| Formula | Space group | Case | Method | Remark | Result |
|---|---|---|---|---|---|
| monoclinic zirconia | P21/c, monoclinic | Cl_O-Si_Zr complex, charge 0, spin 1/2, on the O site with 3 Zr at a mean 2.09 Å, about C1 symmetry, nucleus: Zr with 7 O at 2.07 to 2.27 Å, 3.18 Å from the atom with the most spin | r2SCAN on HSE06 geometries | this charge is never the stable one | ∫(ρ↑ − ρ↓) dV over the atom's Voronoi cell 0.173 electrons |
| CHCHCCH(ads) on Ir(100) | - | - | optB88-vdW//rev-vdW-DF2 | the same calculation in rev-vdW-DF2 missed its lab check | formation energy relative to CH4(g) and H2(g) 2.87 eV |
| α-Al2O3 | R-3c | interstitial Rh, charge +1, spin 1, about S6 symmetry | HSE06 | - | total net spin on aluminum atoms -0.02 electrons; total net spin on oxygen atoms 0.51 electrons; total net spin on rhodium atoms 1.51 electrons |
| N2O/GaN(0001) with NH2 and NH3 on the top-layer Ga atoms in a 3:1 ratio | - | molecularly adsorbed at 0.95 per nm² | r2SCAN+rVV10 | not checked against measurements; the slab has an unscreened polarization field | E_ads (negative for stable adsorption) -0.22 eV |
| amorphous In-Ga-Zn oxide (In:Ga:Zn = 3:1:1) | - | nearest metal to an H on metal at an O vacancy holding one H (charge -1; with two electrons trapped on metals) | r2SCAN | such values missed their lab check, which had only other elements; a learned potential made the glass; most sites may ionize in a larger cell; some sites include a lasting rearrangement of the glass; most sites are probably less stable than at charge +1 | absolute value of C_Q(¹¹⁵In), averaged over 11 In-occupied sites 285 MHz; ¹¹⁵In C_Q magnitude (min. of 11 In sites) 154 MHz; highest absolute value of C_Q(¹¹⁵In) across 11 sites occupied by indium 439 MHz; 1σ dispersion in the magnitude of C_Q (e²qQ/h) for ¹¹⁵In over 11 indium sites 76 MHz; average absolute quadrupolar coupling constant C_Q of In-115, 4 sites bonded to 4 O and 1 H 339 MHz; average absolute quadrupolar coupling constant C_Q of In-115, 6 sites bonded to 5 O and 1 H 250 MHz |
| amorphous In-Ga-Zn oxide (In:Ga:Zn = 2:3:1) | - | O atom (of a hydroxyl; neighbours Ga at 1.88 Å (which has 4 O), In at 2.15 Å (6 O); H at 0.988 Å; 0.99 Å from the defect) at interstitial H (charge +1; as a hydroxyl; nearest metals Ga at 2.4 Å, In at 2.5 Å, Ga at 2.5 Å, Ga at 2.8 Å and Ga at 3.0 Å), 1 eV broadening, energy scale calibrated to ZnO's measured peak | LAK with a full core hole on r2SCAN geometries | such values missed their lab check; a learned potential made the glass; includes a lasting rearrangement of the glass | E_onset (O K-edge, σ = 0.25 Mb) 533.87 eV; O K-edge XAS centroid (528–548 eV) 539.49 eV; E_peak of the O K-edge absorption (single peak) 538.2 eV |
| loss of Cl from Al(N(CH3)2)Cl* forming Al(N(CH3)2)* and Cl* over NiAl(100) (Al-terminated) | - | - | RPBE//rev-vdW-DF2 | - | activation energy (E_a) relative to the adsorbed reactant state 0.75 eV |
| ordered Hf0.5Zr0.5O2 | Pc, monoclinic | Al_Zr-La_Zr complex, polar orthorhombic phase, Hf and Zr in alternate (001) planes, charge -1, spin 1/2, about C1 symmetry, nucleus: Zr with 7 O at 2.06 to 2.22 Å, 2.15 Å from the atom with the most spin | PBEsol on HSE06 geometries | this charge is never the stable one | ⁹¹Zr nuclear quadrupole coupling constant (NQCC) -15.5 MHz; ∫(ρ↑ − ρ↓) dV over the atom's Voronoi cell -0.007 electrons |
| C | Fd-3m | Te on C's site, charge +1, 1 unpaired electron, no free-carrier scattering, 1e20 defects/cm³ | PBEsol (partly with r2SCAN force constants) + T-matrix and Boltzmann transport | the same calculation in r2SCAN missed its lab check on dopants that give free carriers; leaves out scattering by the defect's spin or reorientation; from a small supercell, whose images affect the defect strongly | mean phonon-defect scattering rate at 4 THz (force-constant perturbation only) 7.9 ns⁻¹; mean phonon-defect scattering rate at 6 THz (force-constant perturbation only) 280 ns⁻¹; mean phonon-defect scattering rate at 8 THz (force-constant perturbation only) 170 ns⁻¹; mean phonon-defect scattering rate at 12 THz (force-constant perturbation only) 130 ns⁻¹; mean phonon-defect scattering rate at 16 THz (force-constant perturbation only) 160 ns⁻¹; mean phonon-defect scattering rate at 24 THz (force-constant perturbation only) 110 ns⁻¹ |
| monoclinic hafnium oxide | - | Vac_O-H_i complex, on O bonded to 3 Hf at 2.08 Å on average, magnetization 0 μB per cell at charge +1 and 1 μB per cell at charge 0 | r2SCAN | one charge is never the lowest (negative U); such values missed their lab check | Franck–Condon energy E_FC in final charge state +1, from the ground-state geometry of initial charge state 0 0.86 eV; Huang–Rhys factor S for relaxation in charge state +1 from the geometry of charge state 0 22; ħΩ (charge +1, +1/0 configuration coordinate) 31 meV; ħΩ (charge 0, +1/0 configuration coordinate) 27 meV |
| amorphous Ga-Zn oxide (Ga:Zn = 2:1) | - | O atom (bonded to 2 Ga and 1 Zn at 1.81 to 2.09 Å), defect-free, quenched sample 3 | r2SCAN | such values missed their lab check; a learned potential made the glass | ¹⁷O quadrupole coupling constant (C_Q) 5.85 MHz; EFG tensor asymmetry 0.40 |
| molybdenum monocarbide | P-6m2, hexagonal | dissolved Ir, rich limits from the elemental reference phases or the onset of spontaneous vacancy formation, neglecting secondary compound phases | optB86b-vdW on r2SCAN geometries | not checked against measurements | activation energy for interstitial diffusion at equilibrium under Mo-rich conditions, referenced to the most stable site 9.05 eV; activation energy for interstitial diffusion at equilibrium under C-rich conditions, referenced to the most stable site 9.50 eV |